DFT results

When Te on Ge's site in diamond-cubic Ge (space group Fd-3m) (charge +2) is calculated with r2SCAN + T-matrix (remark: not checked against measurements), the resonant frequency of phonon–defect scattering is 4.9 THz. When AlH3(N(CH3)3) adsorbed on Al/Ni-terminated NiAl(110) precovered with 8.5 CO per nm² (0.94 nm² cell) is calculated with RPBE//rev-vdW-DF2 (remark: the same calculation in rev-vdW-DF2 missed its lab check on clean surfaces), the adsorption energy (negative values indicate binding) is 0.87 eV and the weakening of adsorption relative to the clean surface (positive if weaker) is 1.92 eV. We ran DFT-HSE06 on interstitial H next to interstitial H in beta-Si3N4 (space group P63/m) (charge -1, spin 1/2, about Cs symmetry, nucleus: Si with 4 N at 1.70 to 1.74 Å, 3.13 Å from the atom with the most spin) (remark: this charge is never the stable one; the isotropic part lacks core polarization) and found that its eigenvalue of A(²⁹Si) closest to zero is -107 MHz, its ²⁹Si A-tensor principal component of second-largest magnitude is -108 MHz and its ²⁹Si HF tensor principal value Aii (largest in magnitude) is -127 MHz. When the gas-phase reaction GePhCl3 → GeCl3 + Ph is calculated with a collision-limit estimate on r2SCAN-D4//PBE0-D3(BJ) (remark: not checked against measurements), the maximum possible log10 k∞ at 200 °C, k∞ in s⁻¹ is -17.1, the maximum possible log10 k∞ at 300 °C, k∞ in s⁻¹ is -10.7 and the maximum possible log10 k∞ at 400 °C, k∞ in s⁻¹ is -6.2.